With r2SCAN, we obtain for Sr2Pt4Ga3Si (C222) (remark: doubtful: a reported test of magnetic order or of stability may not show what is said of it) a lattice constant a of 5.931 Å and a lattice constant b of 6.557 Å.
With HSE06, we obtain for zinc-blende MgSe (No. 216) a lattice constant a of 17.86 Å.